According to DFT-r2SCAN, Hg3Mn4S3Te4 (R3m, no. 160) has an E_form of -0.5 eV/atom.

According to DFT-r2SCAN, NbPd3Pt5 (Imm2) has an E_form of -0.4 eV/atom.

At the PET-OMat-S (machine-learned potential) level, W2RuCo2Si4 (P3m1, no. 156) shows an E_form of -0.2 eV/atom.

At the DFT-PBEsol level, Sr2MgBi2 (Cmc21, no. 36) shows an E_form of -0.8 eV/atom.

At the DFT-PBEsol level, MgAl2Nb6C3 (Cc) shows an E_form of -0.5 eV/atom.

According to PET-OMat-S (machine-learned potential), Y4GaInN6 (C2/m) has an E_form of -1.1 eV/atom.

At the r2SCAN+rVV10 level, PbGe4 (R-3m) (remark: doubtful: it includes the strain energy of another functional's geometry) shows an E_form of 0.1 eV/atom.

According to DFT (LDA), C5H4N2O3Te2 (P-1, no. 2) has an E_form of -0.4 eV/atom.

At the MACE-MPA-0 (machine-learned potential) level, Ta3Cr2Mo4 (P-3m1) shows an E_form of 0.0 eV/atom.

At the DFT-PBEsol level, Sr2ScNbO6 (C2/m, no. 12) shows an E_form of -3.3 eV/atom.

At the DFT-r2SCAN level, Y3PbB (Pm-3m, no. 221) shows an E_form of -0.6 eV/atom.

At the DFT-HSE06 level, BaSrSn4O6 (Amm2) shows an E_form of -1.8 eV/atom.

According to DFT-r2SCAN, HT-TiPtGe (Pnma) has an E_form of -0.9 eV/atom.

According to GAM, FrAg2CuS2 (C2/m, no. 12) has an E_form of -0.4 eV/atom.

At the OFR2 level, NbS (P-6m2, no. 187) shows an E_form of -1.1 eV/atom.

At the DFT-PBEsol level, RuTi3Ni4Ge4 (P3m1, no. 156) shows an E_form of -0.4 eV/atom.

At the DFT-HSE06 level, Ta2Cu3 (I4/mmm, no. 139) (remark: doubtful: it includes the strain energy of another functional's geometry) shows an E_form of 0.2 eV/atom.

According to SevenNet-0+D3(BJ) (machine-learned potential), CdSbI (P21/m, no. 11) (remark: doubtful) has an E_form of -0.4 eV/atom.

According to PET-OMat-S (machine-learned potential), CrAs2 (Cmc21, no. 36) has an E_form of -0.1 eV/atom.

According to DFT (LDA), Pt2AgCu3Al2 (R3m, no. 160) (remark: doubtful: it includes the strain energy of another functional's geometry) has an E_form of -0.4 eV/atom.

According to PET-MAD-S 1.6 (machine-learned potential), cubic TiC has an E_form of -1.0 eV/atom. Measurements on TiC (Fm-3m) find a formation enthalpy of -185 kJ/mol (NaCl type, 298 K).

According to DFT (LDA), Ga4AlN2As3 (R3m, no. 160) (remark: doubtful: it includes the strain energy of another functional's geometry) has an E_form of -0.3 eV/atom.

At the DFT-HSE06 level, Zr3Au (P4/mmm, no. 123) (remark: doubtful: it includes the strain energy of another functional's geometry) shows an E_form of -0.3 eV/atom.

At the DFT-HSE06 level, Ni5B2 (Cmmm, no. 65) (remark: doubtful: it includes the strain energy of another functional's geometry) shows an E_form of -0.1 eV/atom.

According to RPA@r2SCAN, PdSe (R-3m) has an E_form of -0.2 eV/atom.

According to DFT-r2SCAN, Pt6SiSb (P4/mmm, no. 123) has an E_form of -0.2 eV/atom.

According to optPBE-vdW, OsCuO3 (R-3, no. 148) (remark: doubtful: it relaxed to a cell whose proportions differ from the given one's by over 8%) has an E_form of -0.8 eV/atom.

According to DFT-r2SCAN, SrZnF4 (Cmcm, no. 63) has an E_form of -3.4 eV/atom.

According to DFT-r2SCAN, GeIn2S4 (C2/m, no. 12) has an E_form of -0.6 eV/atom.

At the r2SCAN-L level, ZrTa2SiC4 (P3m1, no. 156) shows an E_form of -0.1 eV/atom.

According to SevenNet-0 (machine-learned potential), PbHg3STe3 (R3m, no. 160) has an E_form of -0.2 eV/atom.

At the LAK level, MgScRhPt (F-43m) shows an E_form of -1.0 eV/atom.